First-principles data

Al1 N1, defect pair of aluminum-site germanium and nitrogen-site oxygen, charge +1, spin 1/2, about Cs symmetry, nucleus: Al with 4 N at 1.87 to 1.90 Å, 6.31 Å from the atom with the most spin, mean of 2 alike | HSE06 hybrid DFT (remark: this charge is never the stable one; rough, as it's sensitive to the k-mesh; the isotropic part lacks core polarization) | smallest-magnitude principal value of the ²⁷Al hyperfine tensor 5.84 MHz | aluminum-27 A-tensor principal value ranked second by magnitude 6.19 MHz | ²⁷Al principal hyperfine constant Aii (largest in magnitude) 6.36 MHz
α-Al₂O₃ in R3̄c, #167, defect pair of aluminum-site carbon and aluminum-site zirconium, charge +1, spin 1/2, about C3 symmetry, nucleus: Al with 6 O at 1.77 to 2.21 Å, 3.0 Å from the atom with the most spin, mean of 3 alike | HSE06 hybrid DFT (remark: this charge is never the stable one; the isotropic part lacks core polarization) | smallest-magnitude principal value of the ²⁷Al hyperfine tensor 5.01 MHz | aluminum-27 A-tensor principal value ranked second by magnitude 5.35 MHz | ²⁷Al principal hyperfine constant Aii (largest in magnitude) 8.54 MHz